formula, symmetry, system, method, remark, result
Hg₃Zn₅FeSe₉, P3, long dopant–dopant distance, PBEsol, "doubtful: the moment doesn't fit the electron count, so bands are partly filled on this k-mesh", net spin magnetization integrated over the cell 8.222 μB; maximum site-projected spin moment 3.246 μB
K₂BaThS₄, P2/m, "Sb replacing S (next to 2 Ba, 3 K and 1 Th), 1 out of 16", PBEsol, -, net spin magnetization integrated over the cell 1 μB; maximum site-projected spin moment 0.495 μB
ReCl2Br2, Immm, "S substituting for Cl, 1 in 12", rVV10, -, net spin magnetization integrated over the cell 1 μB; maximum site-projected spin moment 0.853 μB
Hf₂SnS₃Se₃, P3m1, "In replacing Sn, 1 out of 4", PBEsol, doubtful, net spin magnetization integrated over the cell 0.000 μB; maximum site-projected spin moment 0.000 μB
Li₄MoO₅, P1̄, "H replacing O (site 2 of 5), 1 out of 20", PBEsol, -, net spin magnetization integrated over the cell 1 μB
K2NiF4-type Ba₂ZrO₄, -, "C replacing O (next to 2 Zr), 1 out of 20", vdW-DF-cx, -, net spin magnetization integrated over the cell 2 μB
YCu₂BiO₂Se₂, P4mm, "Zr replacing Y, 1 out of 4", r2SCAN, "doubtful: the moment doesn't fit the electron count, so bands are partly filled on this k-mesh", net spin magnetization integrated over the cell 0.778 μB; maximum site-projected spin moment 0.300 μB
RbFeS2O8, P-3, "neutral O vacancy (4-fold site), 36-atom cell", r2SCAN, not the ground state, net spin magnetization integrated over the cell 15 μB; maximum site-projected spin moment 4.095 μB
double perovskite MgLa₂GeO₆, -, "Cu replacing Ge, 1 out of 4", PBEsol+SOC, -, net spin magnetization integrated over the cell 0.992 μB; maximum site-projected spin moment 0.434 μB; magnitude of the largest atomic orbital magnetic moment 0.032 μB
zincblende MgSe, -, "Rh replacing Mg, Rh doping level: 6.25%", LDA, -, net spin magnetization integrated over the cell 3 μB; maximum site-projected spin moment 1.674 μB
orthorhombic BaSi₂, -, "Ag replacing Si (site 2 of 3), 1 out of 16", MS1, -, net spin magnetization integrated over the cell 0.999 μB; maximum site-projected spin moment 0.074 μB
Rb2KNbO4, I-42m, "Ca substituting for K, 1 in 4", HSE06, doubtful, net spin magnetization integrated over the cell 0.500 μB; maximum site-projected spin moment 0.051 μB
CuCoNiO₄, Imma, "N replacing O (next to 1 Co, 1 Cu and 2 Ni), 1 out of 16", r²SCAN+rVV10, -, net spin magnetization integrated over the cell 1 μB
Be₄CdZn₃Te₈, P3m1, "neutral Be-site vacancy (site 2 of 4), supercell size: 48 atoms", r2SCAN, "doubtful: the moment doesn't fit the electron count, so bands are partly filled on this k-mesh", net spin magnetization integrated over the cell 1.114 μB; maximum site-projected spin moment 0.157 μB
UCu₂P₂O₁₀, C2/m, "Cl replacing O (site 4 of 4), 1 out of 20", r2SCAN, doubtful, net spin magnetization integrated over the cell 0.011 μB; maximum site-projected spin moment 0.618 μB
Cs₄RuO₄, I4/m, "N replacing O, 1 out of 16", BEEF-vdW, not the ground state, net spin magnetization integrated over the cell 7 μB; maximum site-projected spin moment 1.300 μB
benitoite-type BaSi₄O₉, -, "Nb replacing Si (6-fold site), 1 out of 8", r²SCAN+D3(BJ)-ATM, -, net spin magnetization integrated over the cell 1 μB; maximum site-projected spin moment 0.590 μB
CaThI₆, R3̄, "neutral Ca self-interstitial, supercell size: 32 atoms", r2SCAN, -, net spin magnetization integrated over the cell 2 μB; maximum site-projected spin moment 0.293 μB
Zn3V2O8, Cmce, "Pb substituting for V, 1 in 4", HLE17, -, net spin magnetization integrated over the cell 1 μB; maximum site-projected spin moment 0.312 μB
BaFe₂F₈, C2, "Cl replacing F (site 2 of 4), 1 out of 24", r2SCAN, -, net spin magnetization integrated over the cell 0.000 μB; maximum site-projected spin moment 4.123 μB
In2CrAlO6, R3, "Si substituting for Al, 1 in 4", vdW-DF2, "doubtful: the moment doesn't fit the electron count, so bands are partly filled on this k-mesh", net spin magnetization integrated over the cell 12.48 μB; maximum site-projected spin moment 2.875 μB
SrBi₂O₄, C2/m, "K replacing Sr, 1 out of 4", rVV10, -, net spin magnetization integrated over the cell 1 μB; maximum site-projected spin moment 0.147 μB
Al2PAs, R3, "Ge substituting for Al (site 3 of 4), 1 in 16", LDA, doubtful, net spin magnetization integrated over the cell 0.001 μB; maximum site-projected spin moment 0.000 μB
Rb2MgMnF6, P4/mmm, "neutral Rb interstitial, 30-atom cell", r²SCAN+rVV10, not the ground state, net spin magnetization integrated over the cell 14 μB; maximum site-projected spin moment 4.369 μB
SiO₂, C2/c, "Ir replacing Si (site 2 of 2), 1 out of 18", r2SCAN, doubtful: the cell isn't fully relaxed, net spin magnetization integrated over the cell 1 μB; maximum site-projected spin moment 0.397 μB
YSc3In2N6, C2, "Hg substituting for In (site 1 of 2), 25% Hg", PBEsol, -, net spin magnetization integrated over the cell 0.991 μB; maximum site-projected spin moment 0.155 μB
Sc₂C₃N₆, R3̄c, "Ti replacing Sc, 1 out of 8", r²SCAN+rVV10, -, net spin magnetization integrated over the cell 1 μB
Ba₆Ni₅O₁₅, R32, "Y replacing Ba (8-fold site), 1 out of 6", r2SCAN, -, net spin magnetization integrated over the cell 5 μB; maximum site-projected spin moment 1.844 μB
InRhF6, R-3, "Mn substituting for Rh, 1 in 4", BEEF-vdW, doubtful, net spin magnetization integrated over the cell 4 μB
Na₂In₂SiS₆, Cc, "I replacing S (site 1 of 6), 1 out of 24", LDA, "doubtful: the moment doesn't fit the electron count, so bands are partly filled on this k-mesh", net spin magnetization integrated over the cell 0.889 μB; maximum site-projected spin moment 0.399 μB
CrPd₉Ag₂, P4/mmm, "Cd replacing Pd (site 1 of 4), 1 out of 18", HISS, not the ground state; doubtful, net spin magnetization integrated over the cell 5.24 μB
CuB₂SnO₆, P1̄, "neutral O-site vacancy (site 2 of 3), supercell size: 30 atoms", vdW-DF-cx, -, net spin magnetization integrated over the cell 1 μB; maximum site-projected spin moment 0.415 μB